Calculated properties

With RPBE//rev-vdW-DF2, we obtain for OH adsorbed on Ir(100) (in-plane cell area 1.19 nm²) (remark: lies above a mixture of thinner and denser layers in rev-vdW-DF2) a ΔEf per adsorbate at 3.4 nm^-2 vs. H2O(g) and H2(g), mean of 0.01 eV, a ΔEf per adsorbate at 8.4 nm^-2 vs. H2O(g) and H2(g), mean of 0.13 eV and a ΔEf per adsorbate at 10.1 nm^-2 vs. H2O(g) and H2(g), mean of 0.22 eV.